Calculations on HfCl4 adsorbed on a full inhibitor layer of aniline (bound by aniline → C6H6N* + H*; 1.7 per nm²), less one molecule per cell, on clean RuO2(110) (surface cell area 1.18 nm²) with r2SCAN+rVV10 (remark: r2SCAN+rVV10's magnetism here may be an artefact) yield a d_min(Cl_molecule–Ru_surface) of 2.37 Å, a d_min(Hf_molecule–O_surface) of 2.06 Å, an elevation of the precursor's Hf above the highest non-hydrogen atom of the undisturbed layer of -1.5 Å and a q_Bader of the adsorbed molecule of 0.09 e.
Calculations on HfCl4 adsorbed on a full inhibitor layer of imidazole (bound by imidazole → C3H3N2* + ½ H2; 4.4 per nm²), less one molecule per cell, on bare Ru(0001) slab (surface cell area 1.57 nm²) with r2SCAN+rVV10 yield a d_min(Cl_molecule–Ru_surface) of 2.46 Å, a shortest distance from the molecule's Hf to an inhibitor's N of 2.27 Å, an elevation of the precursor's Hf above the highest non-hydrogen atom of the undisturbed layer of -0.1 Å and a q_Bader of the adsorbed molecule of -0.02 e.